Within DFT-PBEsol, the band of the O-H stretch of weakly hydrogen-bonded OH bonded to Si (the lower in wavenumber of 2 such; one mode per cell) at the reacting site after the step Hf-O-H* + AlMe3 → Hf-O-AlMe2* + CH4 (earlier: HfCl4 binds at O-H and loses Cl as HCl, then H2O replaces the grafted group's Cl with OH, releasing HCl (three times)) on low-cristobalite SiO₂(101) (single-silanol coverage: 4.9 nm⁻²) (1.6 nm² supercell) (remark: not checked against measurements; the product may have lower forms; rough, from few k-points) is found to have an infrared intensity per cell, sum of the two in-plane polarizations of 510 km/mol.